Calculated properties

## interstitial oxygen in amorphous indium gallium zinc oxide (In:Ga:Zn = 2:3:1), at a site where it rests at charge 0 as a peroxide ion, with O bonded to Ga at 1.91 Å, In at 2.13 Å, and O bonded to Zn at 2.05 Å, In at 2.25 Å, In at 2.62 Å
DD-PBE0 results
remark: a learned potential made the glass; not checked against measurements, and a related check on crystals missed; one site in one model
(0/−2) thermodynamic transition level below the conduction band edge: 1.47 eV
(0/−2) thermodynamic transition level above the valence band edge: 2.07 eV

## elementary step Ti(CH3)Cl3* + * → Ti(CH3)Cl2* + Cl* on C54-TiSi2(111) with Si termination
harmonic transition-state theory on r2SCAN+rVV10//rev-vdW-DF2 results
remark: the same calculation in rev-vdW-DF2 missed its lab check on barriers; a pose that displaces a surface atom is lower
log10 of the backward rate constant in site⁻¹ s⁻¹ at 300 °C and unit coverages: 8.3

## Ir(111) with adsorbed IrI3
detailed balance with unit sticking on rev-vdW-DF2 results
remark: this method missed its lab check on binding energies
log10 k_des(200 °C) in s⁻¹: -46.0
log10 k_des(300 °C) in s⁻¹: -34.7
log10 k_des(400 °C) in s⁻¹: -26.8

## gaseous GaH2(NHtBu), name: (tert-butylamido)dihydridogallium
B2GP-PLYP-D3(BJ)//ωB97X-D3(BJ) results
vertical IE: 8.66 eV

## CH2NH* dissociation to CH2N* and H* on NiSi(010) with mixed Ni/Si termination (indexed with b < a < c)
RPBE//rev-vdW-DF2 results
activation energy from the adsorbed reactant: 1.75 eV
apparent activation energy relative to the gas-phase reactant: 0.04 eV

## the Σ75 (7-51)[11-2] symmetric tilt grain boundary in CsCl-type RhAl
r2SCAN + Landauer transport results
remark: this method missed its lab check on pure metals' clean boundaries
AR: 2.91 fΩ m²
mean probability of electron backscattering at the interface: 55.1 %
area-normalized Landauer conductance: 0.1896 ×10¹⁵ S/m²

## aqueous conversion of [CuF2(H2O)2]⁻ (tetrahedral, singlet) to [CuF2]⁻ (linear, singlet), equation balanced using liquid H2O
ωB97M-V/SMD//B3LYP-D4 with 12 explicit outer waters and a learned potential's vibrations results
remark: not checked against measurements; unsure by about 10 kJ/mol
change in standard Gibbs free energy at 25 °C: 5.0 kJ/mol

## Si (space group Fd-3m), S on Si's site at the coherent twin boundary on (111), charge 0
r2SCAN (VASP) results
remark: not checked against measurements
segregation energy at the site closest to the fault plane (negative = bound): 0.023 eV
ΔE_seg (most favorable site near the fault, negative = segregation favored): -0.144 eV
change in fault energy per 1% of sites, estimated for a dilute random solid solution: -1.3 mJ/m²

## the gas-phase dissociation GeMe3F⁺ → GeMe2F⁺ + CH3
ωB97M-V//ωB97X-D3(BJ) results
remark: not checked against measurements
ΔE_diss(0 K): 0.84 eV

## rutile magnesium difluoride (space group #136), Si_F center
r2SCAN with HSE06 band edges results
remark: an unsure finite-size correction
E_ZPL (hole capture, initial charge +2): 5.21 eV
E_rel (h⁺ capture at q = +2): 2.71 eV
⟨ħω⟩ (h⁺ capture, initial q = +2): 44 meV
Huang–Rhys factor (lower bound) for hole capture in the +2 charge state: 60.9
ΔEb (classical, nonradiative hole capture, q = +2): 0.58 eV
FWHM at 300 K of the luminescence from hole capture by a centre of charge +2: 0.98 eV

## the transition state of the gas-phase reaction MoOCl4 + Si(OH)(OSiH3)3 → Mo(OSi(OSiH3)3)(OH)Cl4, singlet path; second reactant: a molecular model of a lone silanol; surface modeled: silica
ωB97X-V results
length of the breaking H–O bond: 1.35 Å
Mayer bond order (MBO) of the H–O bond being broken: 0.27
bond-forming Mo···O distance: 2.07 Å
Mayer bond order of the forming Mo-O bond: 0.60
bond-forming H···O distance: 1.12 Å
Mayer bond order of the forming H-O bond: 0.61

## isolated neutral As–As atom pair, lowest-energy state found, with respect to the isolated atoms
scalar-relativistic MP2 results
remark: not checked against measurements
interaction energy at a separation of 0.7 Å: 555.3 eV
interaction energy at a separation of 0.8 Å: 313.9 eV
interaction energy at a separation of 0.9 Å: 186.3 eV
interaction energy at a separation of 1 Å: 115.1 eV
interaction energy at a separation of 1.1 Å: 72.66 eV
interaction energy at a separation of 1.2 Å: 45.83 eV

## amorphous GaZnO_x (Ga/Zn = 5/1), H atom (neighbours Ga at 1.57 Å (which has 3 O), Ga at 2.08 Å (4 O); nearest O at 2.53 and 2.67 Å) at an O vacancy holding one H (charge 0; as H on metal; the missing O was bonded to 3 Ga; nearest metals Ga at 1.7 Å, Ga at 2.2 Å, Ga at 2.4 Å, Ga at 3.1 Å and Zn at 3.5 Å)
r²SCAN results
remark: a learned potential made the glass; this form is never the stable one in HSE06
atomic s spin population ρs in the PAW sphere: 0.032 electrons

## bixbyite scandium(III) oxide, F_i center
DD-RSH-CAM results
remark: a lower state may be missing; this method missed its lab check
lowest stable charge state: -1 e

## binding of neutral C10H16N2O8 to [TaO(OH)3(H2O)2] in water yielding [Ta(C10H12N2O8)(OH)(H2O)] and 4 H2O, ligand, in any protonation state: ethylenediaminetetraacetate
LC-ωPBE-D3(BJ)/SMD//B3LYP-D4 with no outer waters results
remark: not checked against measurements, and ωB97M-V/SMD's mean absolute error on binding constants is 8.1 log units
log_10 K (25 °C): 22.6

## elementary step CH2C(O)CHCC(CC)CC* + * → CH2C(O)CHCC(C)CC* + C* on Ru(10-11)
rev-vdW-DF2 results
remark: this method missed its lab check
activation energy from the adsorbed reactant: 0.99 eV

## borosilicate glass with an atomic ratio B:Si = 4:15 (modeled as Si30B8O72), reaction Si-O + H2O → Si-OH + H-O of one molecule with one Si-O bond, final state, one representative site with initial d(Si–O) = 1.62 Å and ∠Si–O–Si = 136°, attacked Si neighbors 4 O, leaving O neighbors 2 Si
r2SCAN+rVV10 results
remark: the glass is a bond-switching model
attacked-Si Bader charge: 3.27 e
leaving O Bader charge: -1.46 e
Bader charge of the oxygen from the molecule: -1.45 e
Bader effective charge of the H atom that undergoes transfer: 0.65 e

## ion-pair dissociation of gaseous Mn(OH) into Mn⁺ and OH⁻ by electron impact
r2SCAN-D4//ωB97X-D3(BJ) results
remark: not checked against measurements
thermochemical threshold at 0 K: 9.15 eV

## gas-phase ion-pair formation e⁻ + SiMe3(dmp) → SiMe3⁻ + dmp⁺ (rearranged) + e⁻, dmp: 3-dimethylaminopropyl
PBE0-D3(BJ)//ωB97X-D3(BJ) results
remark: not checked against measurements
thermochemical threshold at 0 K: 7.96 eV

## bcc molybdenum
rev-vdW-DF2 results
nearest-neighbour Mo-Mo distance: 2.727 Å

## polar orthorhombic (Pca2_1) Hf0.5Zr0.5O2, Al on 12.5% of cation sites, Si on 6.25% of cation sites, compensating O vacancies on 3.12% of O sites, fully relaxed Hf13Zr13Al4Si2O62 supercell, one special quasi-random structure
LDA results
remark: not checked against measurements
orientationally averaged ε∞: 5.00

## interstitial H in amorphous In-Ga-Zn oxide (In:Ga:Zn = 3:2:1), mean over sites
HSE results
remark: a learned potential made the glass; not checked against measurements; some of its traps are shallow in r2SCAN, and may ionise in a larger cell
energy of a hydroxyl with two nearby trapped electrons relative to the hydride in charge state -1: -0.46 eV

## half-Heusler LiInSn (space group #216), DFT-r2SCAN optimised crystal structure
r2SCAN + spin-orbit coupling + Boltzmann transport with a constant mean free path results
remark: the same calculation in r2SCAN missed its lab check; its Fermi surface is small, so slight doping could change this greatly
Hall carrier density at 295 K from the absolute value of the average Hall coefficient: 0.0393 ×10²² cm⁻³
Hall mobility per nm of mean free path at 295 K: 8.19 cm²/(V s)

## methylated amorphous SiO2 (a model of SiOCH), with 2.8 Si-CH3 and 1.4 OH per nm², reaction O-H* + RuCpEt(CO)2 → O-RuEt(CO)2* + CpH (RuCpEt(CO)2 = dicarbonyl(cyclopentadienyl)(ethyl)ruthenium) at a full inhibitor layer of (dimethylamino)trimethylsilane (bound by SiMe3(NMe2) + H* → SiC3H9* + C2H7N; 0.7 per nm²), 1.45 nm² cell, gas at 10 Pa
transition-state theory on rev-vdW-DF2//r2SCAN+rVV10 results
remark: not checked against measurements; one patch of a glass that a learned potential made; the slab may have a lower form; with estimated vibrations
log10 of net reaction events per site per second at 150 °C, disregarding competing reactions: -15.0
log10 of net reaction events per site per second at 250 °C, disregarding competing reactions: -12.0
log10 of net reaction events per site per second at 350 °C, disregarding competing reactions: -10.3